Computed values

Calculations on a Cl substitutional on I in ZrIBr2 (Ama2) (1 in every 8 substituted) with r²SCAN+D3(BJ) (remark: doubtful: the cells may differ in a second way, such as a distortion that only some of them made, so their differences needn't come from the stated change) yield a density of states within about 0.4 eV of the Fermi energy of 0.302 states/eV per atom.